First-principles data

HfGeTe4 (space group Cmc21, orthorhombic), neutral missing Ge atom, 36-atom cell / PBE+D3(BJ) / mean outward shift of the defect site's first shell of neighbours -0.098 Å / largest shift of a host atom 0.202 Å
SnGeSi2O8 (space group C2/m, monoclinic), neutral antisite Ge on the Si sublattice, 36-atom cell / DFT-PBEsol / mean outward shift of the defect site's first shell of neighbours 0.074 Å / largest shift of a host atom 0.088 Å
ZrSnGeSi3N8 (space group R3m), neutral Ge-on-Si antisite, 28-atom cell / DFT (r2SCAN) / mean outward shift of the defect site's first shell of neighbours 0.064 Å / largest shift of a host atom 0.077 Å
HfTi3Si4 (space group Pm, monoclinic), neutral missing Si atom (site 3 of 4), 32-atom cell / DFT-PBEsol / mean outward shift of the defect site's first shell of neighbours -0.015 Å / largest shift of a host atom 0.124 Å
ScCu2N2Cl (space group P-6m2, hexagonal), neutral missing Cl atom, 24-atom cell / DFT-PBEsol / mean outward shift of the defect site's first shell of neighbours 0.192 Å / largest shift of a host atom 0.192 Å
Sn2GeSi (space group P3m1, trigonal), neutral missing Sn atom (next to 1 Ge and 3 Sn), 32-atom cell / DFT (r2SCAN) / mean outward shift of the defect site's first shell of neighbours -0.541 Å / largest shift of a host atom 0.586 Å
rock-salt AgCl, neutral missing Ag atom, 32-atom cell / DFT-PBEsol / mean outward shift of the defect site's first shell of neighbours 0.077 Å / largest shift of a host atom 0.077 Å
RuIr (space group P-6m2, hexagonal), neutral missing Ir atom, 36-atom cell / DFT-PBEsol / mean outward shift of the defect site's first shell of neighbours -0.038 Å / largest shift of a host atom 0.051 Å
HfTaSi (space group Pnma, orthorhombic), neutral missing Hf atom, 24-atom cell / DFT-PBEsol / mean outward shift of the defect site's first shell of neighbours -0.027 Å / largest shift of a host atom 0.090 Å
alpha-cristobalite SiO2 (space group P41212, tetragonal), neutral missing O atom, 24-atom cell / DFT-PBE / mean outward shift of the defect site's first shell of neighbours -0.300 Å / largest shift of a host atom 0.930 Å
GaAlPSb (space group Pmm2), neutral Ga-on-Al antisite, 32-atom cell / DFT-PBE / mean outward shift of the defect site's first shell of neighbours 0.005 Å / largest shift of a host atom 0.016 Å
InGa3Se4 (space group P3m1, trigonal), neutral missing Ga atom (site 1 of 3), under -1% of biaxial strain in the (0001) plane, 32-atom cell / PBE+D3(BJ) / mean outward shift of the defect site's first shell of neighbours -0.456 Å / largest shift of a host atom 0.823 Å